DFT results

With PET-OMat-S (machine-learned potential), we obtain for NaCu2 (space group P6/mmm) a modulus of rigidity (Hill average) of 16.54 GPa, an E_VRH of 42.39 GPa, an elastic stiffness constant C11 of 87.81 GPa, an elastic stiffness constant C12 of 49.56 GPa, an elastic stiffness constant C13 of 25.50 GPa and an elastic stiffness constant C33 of 20.97 GPa.